Calculated properties

According to MACE-MPA-0 (machine-learned potential), a Mn substitutional on Ta in TiTaW intermetallic [No. 156] (1 of 9 replaced) has an energy of substitution of -0.13 eV.
According to LDA, Mn substituting for Cd (site 2 of 6) in Cd8S7Se [Pmm2] (1 in 16) has a net magnetic moment of the simulation cell (spin only) of 5 Bohr magnetons and a largest local magnetic moment (spin contribution) of 4.616 Bohr magnetons.
At the optB88-vdW level, the neutral Ti vacancy (site 2 of 2) in Ti₆GaSi (titanium gallium silicide) [No. 187] (24-atom host supercell) shows a density of electronic states g(E) within roughly 0.4 eV on either side of the Fermi level of 1.112 states/eV per atom.
At the PBEsol level, Ti₃Ru intermetallic [No. 71] shows an E_form of -0.40 eV per atom.
At the PBEsol level, Ti₂NbCo₃ intermetallic [No. 74] shows a lowest optical-branch frequency at the BZ center (negative for an imaginary mode) of -26.47 1/cm.
At the LDA level, a Fe substitutional on Ga in chalcopyrite silver gallium selenide (with 10% iron) shows a computed energy of the lowest unoccupied state relative to the highest occupied state of 0.061 eV.
At the r²SCAN+D3(BJ) level, TaMo₂Se₄S₂ [No. 8] shows a density of electronic states g(E) within roughly 0.4 eV on either side of the Fermi level of 0.325 states/eV per atom and an excess enthalpy over a mechanical mixture of Cm TaMo₂Se₆ and Cm TaMo₂S₆ of -2.955 meV per atom.
At the PBEsol level, TaPd₃ intermetallic [No. 59] (remark: without LO-TO splitting) shows a highest Γ-point phonon frequency of 228 1/cm.
At the r²SCAN level, the (11-20) surface of SrAuAg₂ intermetallic [No. 160] (t_film = 4.7 Å) (remark: doubtful) shows an E_vac − E_F of 3.89 eV.
According to PET-MAD-S 1.6 (machine-learned potential), In₃Al₂N₃P₂ [No. 8] has a polycrystalline shear modulus in the Voigt-Reuss-Hill approximation of 54.30 GPa, a Young's modulus (Voigt–Reuss–Hill average) of 140.4 GPa, an isotropic Poisson ratio (VRH) of 0.293, a Vickers hardness predicted by an empirical model of 8.199 GPa, a polycrystalline P-wave velocity of 6.090 km s⁻¹ and a v_t (polycrystal) of 3.294 km s⁻¹.
At the HSE06 level, the (11-20) surface of Rh₃Zn₂Sb (rhodium zinc antimonide) [No. 164] (t_film = 6.5 Å) shows a computed bandgap energy of 0.00 eV.
According to PBEsol, Ir2Pt [I4/mmm] has a density of electronic states g(E) within roughly 0.2 eV on either side of the Fermi level of 1.203 states/eV per atom and an average band velocity magnitude at E_F of 4.912 10⁵ m/s.
According to HSE06, an Al substitutional on Cd in CdZn₃S₃Se [No. 28] (1 of 4 replaced) (remark: doubtful: it includes the strain energy of another functional's geometry) has an energy of substitution of 0.79 eV.
According to OFR2, a neutral Nb vacancy in Nb2IrCo3 [P63/mmc] (36-atom cell) (remark: doubtful) has a spin polarisation near the Fermi level of -9.05 % and a largest local magnetic moment (spin contribution) of 0.896 Bohr magnetons.
At the PBEsol level, a neutral Sc vacancy in ScPdNi4 [F-43m] (24-atom cell, from the pure elements) shows an E_form of 5.33 eV.
According to r²SCAN+SOC, the (11-20) surface of PtPdAgB (platinum palladium silver boride) [No. 160] (t_film = 9.2 Å) has a density of electronic states g(E) within roughly 0.2 eV on either side of the Fermi level of 0.308 states/eV per atom.
At the r²SCAN level, the neutral As vacancy (next to 4 Al) in GaAl₃N₂As₂ [No. 156] (relative to the pure elements, supercell of 32 atoms) shows an E_form of 2.16 eV.
According to r²SCAN, the (110) surface of HfTiCu intermetallic [No. 129] (t_film = 6.5 Å) has a density of electronic states g(E) within roughly 0.2 eV on either side of the Fermi level of 1.339 states/eV per atom.
According to r²SCAN, a Sn substitutional on Tl in AuTlS₂ (gold thallium sulfide) [No. 127] (1 of 8 replaced) has a computed energy of the lowest unoccupied state relative to the highest occupied state of 0.000 eV.
At the mBEEF level, a Mn substitutional on Co in CaCoSi (calcium cobalt silicide) [No. 129] (1 of 8 replaced) (remark: doubtful: it includes the strain energy of another functional's geometry) shows an energy of substitution of 1.26 eV.
According to MACE-MPA-0 (machine-learned potential), a Ga substitutional on Ge (site 2 of 3) in Ca₅Ge₃O₁₁ [No. 2] (1 of 6 replaced) has an energy of substitution of 1.61 eV.
According to HSE06, a neutral O interstitial in RbAgSiF6 [P312] (27-atom cell) has a computed maximum gap around the Fermi energy of 3.115 eV, a computed energy of the lowest unoccupied state relative to the highest occupied state of 1.754 eV, a net magnetic moment of the simulation cell (spin only) of 2 Bohr magnetons and a largest local magnetic moment (spin contribution) of 1.022 Bohr magnetons.
At the PBEsol level, N substituting for O (site 3 of 3) in Na2TeO3 [P21/c] (1 in 24) shows an energy of substitution of 5.05 eV.
According to r²SCAN+D3(BJ), the neutral Pd vacancy (next to 8 Cu and 4 Pd) in Pd₃Cu₅ intermetallic [No. 65] (32-atom host supercell) has a density of electronic states g(E) within roughly 0.4 eV on either side of the Fermi level of 0.418 states/eV per atom.